First-principles data

Crystal & Symmetry & Case & Functional & Electron affinity χ [eV] \\
\hline
(11-20) InAlZnO4 surface & R3m, No. 160 & 6.6 Å thick & HSEsol & 4.10 \\